## tetragonal VNb2CN2 (I4/mmm)
DFT-PBEsol results
elastic stiffness c33: 389.8 GPa
elastic stiffness c44: 115.1 GPa
direction-averaged ω_p: 7.461 eV
in-plane Drude plasma frequency: 8.394 eV
bare c-axis plasma frequency ω_p,c: 5.105 eV
ρ_0λ averaged over transport directions: 5.600 10⁻¹⁶ Ω m²

## rhombohedral RuCu4 (R-3m)
DFT-PBEsol results
elastic stiffness c33: 324.3 GPa
elastic stiffness c44: 67.02 GPa
Hill-averaged Poisson ratio: 0.343
isotropic aggregate V_P: 5.392 km s⁻¹
polycrystalline shear wave velocity: 2.638 km s⁻¹
Debye temperature (elastic): 386.3 K

## rhombohedral ZrW2N3 (R32)
DFT-PBEsol results
elastic stiffness c33: 757.5 GPa
elastic stiffness c44: 168.2 GPa
Hill-averaged Poisson ratio: 0.262
isotropic aggregate V_P: 6.880 km s⁻¹
polycrystalline shear wave velocity: 3.909 km s⁻¹
Debye temperature (elastic): 589.2 K

## tetragonal Sc4TiO4 (I4/m)
DFT-PBEsol results
elastic stiffness c33: 279.8 GPa
elastic stiffness c44: 87.39 GPa
Hill-averaged Poisson ratio: 0.282
isotropic aggregate V_P: 7.906 km s⁻¹
polycrystalline shear wave velocity: 4.353 km s⁻¹
Debye temperature (elastic): 637.4 K